DFT results

4H-SiC, W dopant on a Si site ($\mathrm{W_{Si}}$), 4H polytype, charge 0, spin 1, on the quasi-cubic site of Si, about C3v symmetry, nucleus: C with 4 Si at 1.88 to 1.89 Å, 4.34 Å from the atom with the most spin, mean of 6 alike
functional: DFT-HSE06
isotropic ¹³C hyperfine coupling constant: 2.12 MHz
dipolar part of the ¹³C hyperfine interaction, (A∥ − A$_{iso}$)/2: 0.33 MHz
Voronoi spin population of the atom: 0.004 electrons
s-orbital spin population in the atom's PAW sphere: 0.001 electrons
p-orbital spin population in the atom's PAW sphere: 0.002 electrons